Simulation summary

Calculations on Mg3Pt2Si2 (Pbcm) with DFT-r2SCAN yield a mean Bader basin volume (Mg) of 6.2 Å³, a mean Bader basin volume (Pt) of 31.6 Å³ and a mean Bader basin volume (Si) of 20.0 Å³.
Calculations on Tl3MnSn2Se6 (C2/m) with r2SCAN+rVV10 yield a mean Bader basin volume (Tl) of 29.4 Å³, a mean Bader basin volume (Mn) of 12.6 Å³, a mean Bader basin volume (Sn) of 18.4 Å³ and a mean Bader basin volume (Se) of 29.3 Å³.